First-principles data

When single Pd atom on free-standing ML 1H-MoS2 with a pair of nearest-neighbour vacant S columns is calculated with HSE06+rVV10 on r2SCAN+rVV10 geometries (remark: not checked against measurements), the activation energy for penetration of the sheet from the site where it lands is 2.51 eV.